{"formula": "Ir5Rh4", "sg": "I4/mmm", "case": "(001) surface plane, d_slab = 5.7 Å", "xc": "OFR2", "remark": "doubtful: it includes the strain energy of another functional's geometry", "surface energy [J/m2]": 2.97}
{"formula": "BiInSe2", "sg": "R3m", "case": "(11-20) surface plane, d_slab = 8.4 Å", "xc": "DFT-r2SCAN", "surface energy [J/m2]": 0.26}
{"formula": "As2HfMg", "sg": "R3m", "case": "(11-20) surface plane, d_slab = 9.5 Å", "xc": "DFT-r2SCAN", "surface energy [J/m2]": 1.06}
{"formula": "FeGeRh2", "sg": "I4/mmm", "case": "(100) surface plane, d_slab = 4.0 Å", "xc": "PBEsol+SOC", "surface energy [J/m2]": 2.06}
{"formula": "BaGa2Ni3", "sg": "P-1", "case": "(100) surface plane, d_slab = 8.2 Å", "xc": "HSEsol", "remark": "doubtful: it includes the strain energy of another functional's geometry", "surface energy [J/m2]": 1.19}
{"formula": "Ag2Pd5Zr", "sg": "I4/mmm", "case": "(100) surface plane, d_slab = 6.0 Å", "xc": "EAM (force field)", "surface energy [J/m2]": 1.48}
{"formula": "ordered Cd0.2Hg0.4Zn0.4Se", "sg": "Imm2", "case": "(100) surface plane, d_slab = 8.3 Å", "xc": "DFT-r2SCAN", "surface energy [J/m2]": 0.28}
{"formula": "Mg4Zn5Zr", "sg": "P4/mmm", "case": "(110) surface plane, d_slab = 9.1 Å", "xc": "DFT-HSE06", "remark": "doubtful: it includes the strain energy of another functional's geometry", "surface energy [J/m2]": 0.92}
{"formula": "inverse perovskite Ba3GeO", "sg": "Pnma", "case": "(001) surface plane, d_slab = 7.4 Å", "xc": "DFT-HSE06", "surface energy [J/m2]": 0.36}
{"formula": "MoW5", "sg": "C2/m", "case": "(110) surface plane, d_slab = 6.0 Å", "xc": "DFT-PBEsol", "surface energy [J/m2]": 4.11}
{"formula": "MnP-type IrSi", "sg": "Pnma", "case": "(010) surface, 9.7 Å film", "xc": "DFT-r2SCAN", "surface energy [J/m2]": 2.06}
{"formula": "Ba2AuCu", "sg": "Amm2", "case": "(010) surface, 4.5 Å film", "xc": "DFT-r2SCAN", "surface energy [J/m2]": 0.51}
{"formula": "Al2Ta3", "sg": "P4/mbm", "case": "(100) surface plane, d_slab = 6.9 Å", "xc": "DFT (LDA)", "remark": "doubtful: it includes the strain energy of another functional's geometry", "surface energy [J/m2]": 2.91}
{"formula": "FeCoPtNi", "sg": "R3m", "case": "(11-20) surface, 7.8 Å film", "xc": "vdW-DF-C09", "remark": "doubtful: it includes the strain energy of another functional's geometry", "surface energy [J/m2]": 2.71}
{"formula": "CaMgSc2Zn4", "sg": "R-3m", "case": "(10-10) surface plane, d_slab = 5.4 Å", "xc": "DFT-HSE06", "remark": "doubtful: it includes the strain energy of another functional's geometry", "surface energy [J/m2]": 0.91}
{"formula": "NbW2", "sg": "Cmmm", "case": "(100) surface plane, d_slab = 4.8 Å", "xc": "r2SCAN+rVV10", "remark": "doubtful: it includes the strain energy of another functional's geometry", "surface energy [J/m2]": 4.08}
{"formula": "B3NbSc", "sg": "Cmcm", "case": "(001) surface plane, d_slab = 9.3 Å", "xc": "PET-MAD-S 1.6 (machine-learned potential)", "surface energy [J/m2]": 3.38}
{"formula": "Ca5Mg4Y", "sg": "P4/mmm", "case": "(110) surface plane, d_slab = 10.9 Å", "xc": "PET-OMat-S (machine-learned potential)", "surface energy [J/m2]": 0.49}
{"formula": "AgNiPt2", "sg": "R-3m", "case": "(11-20) surface plane, d_slab = 4.1 Å", "xc": "EAM (force field)", "surface energy [J/m2]": 2.29}
{"formula": "AuCa2Mg", "sg": "P4/mmm", "case": "(110) surface plane, d_slab = 10.2 Å", "xc": "DFT-HSE06", "remark": "doubtful: it includes the strain energy of another functional's geometry", "surface energy [J/m2]": 0.59}
{"formula": "Mo5Ta3", "sg": "I4mm", "case": "(100) surface plane, d_slab = 9.0 Å", "xc": "r2SCAN+SOC", "remark": "doubtful: it includes the strain energy of another functional's geometry", "surface energy [J/m2]": 2.96}
{"formula": "CHf2N2Nb", "sg": "I4mm", "case": "(110) surface plane, d_slab = 9.0 Å", "xc": "DFT-r2SCAN", "surface energy [J/m2]": 1.63}
{"formula": "Pb7S3Se4", "sg": "C2/m", "case": "(110) surface, 8.3 Å film", "xc": "DFT-HSE06", "surface energy [J/m2]": 0.31}
{"formula": "CGeSi6", "sg": "R3m", "case": "(11-20) surface plane, d_slab = 7.4 Å", "xc": "DFT-PBEsol", "surface energy [J/m2]": 1.28}